{"compound": "NaSiB6", "space_group": "Cmce", "system": "gap: G0W0", "method": "MPB, on r2SCAN+rVV10 with the gap of G0W0@r2SCAN", "shortest wavelength with anomalous dispersion in a waveguide [nm]": 545}